r2SCAN+rVV10, against HSE06's band edges run on TeSe in P1, no. 1, Sb_{Te} center finished: min(ET − EV, EC − ET) for the deepest defect level = 0.37 eV, defect donor level below the conduction band edge = 0.79 eV, acceptor ionization energy ΔEA from the valence band edge = 0.37 eV, classical energy barrier to non-radiative capture at the defect = 2.45 eV, photon energy at the acceptor emission maximum = 0.61 eV
r2SCAN0 run on Ca7Mg16PtF48 in Cm finished: D_calc = 3.17 g/cm³
r²SCAN run on tricalcium tellurate in P3̄1c, no. 163 finished: formation energy per atom = -2.62 eV/atom
r²SCAN run on Ca₂AlZr₃N₄ in P6₃/mmc, no. 194 finished: volume = 15.1 Å³/atom
r²SCAN run on (001) Hf₃CoIrCuInSb₂ surface in Pm, no. 6 finished: γ_surf = 1.04 J/m2
r²SCAN run on Ni₃Cu₂Al₅ in P4/mmm, no. 123 finished: bulk modulus K = 160 GPa
HSE run on francium oxide in Fm3̄m, no. 225 finished: theoretical VBM–CBM gap = 1.96 eV
r²SCAN run on Co₂IrB in Pnma, no. 62 finished: bulk modulus K = 257 GPa
r2SCAN+rVV10 run on Bi₃Cu₄O₄S₄ in I4/mmm, no. 139 finished: volume = 16.5 Å³/atom
r²SCAN run on lithium perchlorate in Pnma, no. 62 finished: shear modulus = 18 GPa, Young modulus = 45 GPa
r²SCAN run on niobia in P4/n, no. 85 finished: bulk modulus K = 35 GPa
r²SCAN run on half-Heusler MgCuSb in F-43m, (110) surface finished: r²SCAN adsorption energy of F = -1.92 eV
r²SCAN run on CaEu2Ag2 in R-3 finished: magnetic moment per atom = 3.03 μB per atom
r²SCAN run on K₂Zn₃H₈ in Pc, no. 7 finished: magnetic moment per atom = 0.00 μB per atom
r²SCAN run on Fe6CoAu2 in P4/nmm finished: volume = 13.0 Å³/atom
r2SCAN+U+rVV10 run on (100) Cu₃Ga₉O₁₆ surface in P1̄, no. 2 finished: γ_surf = 0.77 J/m2
r²SCAN run on BaCuSi in C2/m, no. 12 finished: volume = 25.9 Å³/atom
r2SCAN+rVV10 run on Ni₂SnBr₆ in P3̄1c, no. 163 finished: Wulff-averaged surface energy = 0.24 J/m2, fractional area of the dominant set of symmetry-equivalent faces on the Wulff polyhedron = 55 %, ECS flatness = 1, elongation of the equilibrium crystal habit = 1.66, sphericity of the equilibrium crystal shape = 0.90, energy of formation of a 5 nm nanocrystal = -0.604 eV/atom
r²SCAN run on NiPtSi in Pnma, no. 62 finished: bulk modulus K = 219 GPa
r²SCAN run on lithium gallium nitride in Ia3̄, no. 206 finished: theoretical minimum direct band gap = 3.07 eV [experimental value: optical gap = 4.15 eV (optical absorbance)]
HSE run on Rb₂Ba₆CuTa₃Nb₆O₃₀ in P2/m, no. 10 finished: theoretical VBM–CBM gap = 2.36 eV
G0W0 with spin-orbit coupling run on K3RaSrBi3S8 in R-3m finished: theoretical VBM–CBM gap = 2.19 eV
r²SCAN run on Mn5Si3C in P63/mcm finished: shear modulus = 104 GPa, Young modulus = 257 GPa
r²SCAN run on FeNiPt in Cmcm, no. 63, V_{Fe}⁰ center finished: change in net magnetic moment per vacancy = -3.51 μB